Calculated properties

Crystal  Symmetry  Case  Theory  Substitution energy [eV]
Hf2AuN  P63/mmc  Sb substituting for Au, 1 in 8  PBEsol  -0.05